Simulation summary

Within PBEsol, one Zn adatom on 4H-polytype SiC(0001) with every top Si capped by one H (remark: the same calculation in r2SCAN+rVV10 missed its lab check on barriers; a barrier under about 0.01 eV isn't resolved) is found to have an adatom migration barrier for hopping in the most favourable direction of 0.004 eV. Within PBEsol + non-self-consistent spin-orbit coupling on rescaled r2SCAN geometries, a freestanding 0.47-nm-thick (112)-oriented thin film of tetragonal Al$_3$Hf (I4/mmm) (D0₂₂ structure, 2 atomic layers, 300 K, current along [1-10]) (remark: not checked against measurements) is found to have a Sharvin conductance per unit width of 2.23 G₀/nm, a conductance per unit cross-section in the ballistic limit of 0.368 ×10¹⁵ S/m², a ballistic conductance per unit area relative to bulk of 0.807 and an electrical conductivity normalized to the bulk value for the same constant relaxation time of 0.553. Within DD-r2SCAN, the complex formed by a W dopant on a Hf site and a H interstitial in HfZrO$_4$ (Pc) (spin magnetic moments of 2 and 1 μB in charge states +1 and 0, respectively, metastable in charge state +1) (remark: a lower electronic state was found; one vibration describes it poorly; the host also self-traps holes; such barriers missed their lab check, and real ones can be far lower) is found to have a classical hole-capture energy barrier from the crossing of the configuration-coordinate curves, initial charge 0 of 0.30 eV. the second intermediate in the aqueous cleavage of the Si-N bond of SiF3-NHSi(NH2)3 (a cluster model of silicon nitride) by OH⁻ (3 further explicit waters, etchant at 1 mol/L, associative path; at this point: adduct) was studied in B3LYP-D4/C-PCM, where its Si–N_LG distance (LG: leaving group) equals 2.002 Å, its length of the new Si-O bond equals 1.622 Å and its ∠(new bond, bond to LG) equals 92 degrees. Within LAK on r2SCAN geometries, a Zn atom (bonded to 4 O; 3.57 Å from the defect) at an O vacancy (charge +2; the missing O was bonded to 2 In and 2 Zn; nearest metals Zn at 2.4 Å, In at 2.5 Å, Zn at 2.7 Å, In at 2.8 Å and Zn at 2.9 Å) in amorphous In-Zn-O with In:Zn = 1:1 (remark: such values missed their lab check; a learned potential made the glass) is found to have a ⁶⁷Zn NQCC (C_Q) of -24.3 MHz. Within PBE0-D3(BJ)/SMD//B3LYP-D4, the aqueous cleavage of the Hf-N bond of Hf(NH2)3-NHHf(NH2)3 (a cluster model of a nitrogen-rich nitride of Hf) by H2O2 (keeping its O-O bond) (3 further explicit waters, etchant at 1 mol/L, a path on which the metal first binds the new group) (remark: this method missed its lab check; rough, as its top isn't a saddle; the metal has fewer neighbors than in many solids, so may react far more easily than its film; the metal may hold too few waters; ωB97M-V's barriers on metals are below measured ones; forms with a further bridge, which can be much lower, were left out) is found to have a log10 k (Eyring, per bond, k in s⁻¹, 25 °C, 1 M etchant) of 4.2. Within r2SCAN+rVV10, the etch step (*F)2(*O)(*OH)2AlF → the surface without it + AlF3(g) (AlF3 leaving; once the site has reacted with 3 HF) on bare (1-102) surface of α-Al$_2$O$_3$ (simulation cell of 1.22 nm²) (remark: it's only for a move to another site; the saddle may be that of another motion) is found to have a ΔE$_{ZPE}$‡ of -0.02 eV. Within r2SCAN-D4/SMD//B3LYP-D4 with 12 explicit outer waters, the aqueous equilibrium [Sn(C5H7O2)(H2O)2]⁺ ⇌ [Sn(C5H7O2)(OH)(H2O)] + H⁺ (ligand, in any protonation state: acetylacetonate) (remark: the same calculation in ωB97M-V/SMD missed its lab check; the method's mean absolute error on like measurements is 2.6 log units) is found to have an acidity constant pK_a at 25 °C of 0.1. Within a mean-field microkinetic model on RPBE//rev-vdW-DF2 (worse than guessing on published processes), thermal atomic layer deposition of Rh on Rh(100) using Rh(CH$_2$CHCH$_2$)(CO)$_2$, O$_2$ and H$_2$, pulsed in that order (doses: 10 Pa for 2 s then 100 Pa for 10 s then 100 Pa for 10 s, with 5 s purges) (remark: this model missed its lab check; the model has no sink for the precursor's carbon, so any that stays limits growth; saturation is unsure, as dense layers rebuild the surface) is found to have a low-temperature edge of the ALD window for temperatures scanned from 50 to 400 °C of 75 °C. Within PBEsol, the band of the antisymmetric Ge-H stretch of GeH3 bonded to Sn (2 modes per cell) at the reacting site after the step Ge2H6(g) → GeH3* + GeH3* (at the two atoms of one dimer (bare Si and bare Sn)) on H/Si(001)-(2×1) (fully covered apart from the reacting sites) (in-plane cell area of 2.4 nm²) (remark: the product may have lower forms) is found to have an average length of the bonds undergoing the stretching vibration of 1.535 Å. The reaction Te-O + HF → Te-F + H-O of one molecule with one Te-O bond in TeO$_2$ (amorphous) (lowest-lying among such bonds considered) was studied in rev-vdW-DF2 on r2SCAN+rVV10 geometries (remark: barely checked against measurements; a learned potential made the glass; probably about 0.2 eV too low, to judge by coupled cluster on molecules; the molecule may have easier ways to react), where its energy of the transition state with respect to the separated reactants (free molecule and glass) equals -0.29 eV. Within PBEsol on HSE06 geometries, the complex formed by a Si dopant on a Hf site and a W dopant on a Hf site in baddeleyite-type HfO$_2$ (charge 0, spin 1, about C1 symmetry, nucleus: O with 1 W at 2.03 Å and 2 Hf at 2.03 to 2.12 Å, 2.03 Å from the atom with the most spin) is found to have a ¹⁷O A$_{iso}$ of 2.82 MHz, an A$_{dip}$(¹⁷O) (A∥ = A$_{iso}$ + 2A_dip) of -2.41 MHz, an oxygen-17 quadrupole coupling constant (QCC) of -2.74 MHz and a spin-up minus spin-down electron count in the atom's Voronoi cell of 0.083 electrons.